Computed values

beta-bismuth ferrite by PBEsol+DMFT (remark: not the ground state) => largest lasting moment of a d shell in the paramagnet 4.697 μB, largest instantaneous moment of a d shell 4.725 μB